Computed values

DFT (LDA) gives HfSi2O6 (C2) a computed band gap of 4.92 eV.
DFT-PBE gives CoLi<sub>2</sub>O<sub>4</sub>Rh (C2/m, #12) (-1% biaxial strain in the (100) plane) a lattice constant a of 9.600 Å, a lattice constant b of 2.915 Å, a lattice constant c of 5.115 Å, a density of 5.647 g/cm³, a mean distance to the nearest neighbour of 1.991 Å and a shortest distance from Li to its first shell of neighbours of 2.083 Å.
DFT-PBEsol gives AlGaO<sub>6</sub>Sc<sub>2</sub> (P-6m2, #187) a bulk modulus of 200 GPa.
HSE06@PBE gives HgS<sub>2</sub>Zn (P6<sub>3</sub>mc, #186) (+6.75% shear strain between [1-100] and [0001]) a computed band gap of 1.37 eV.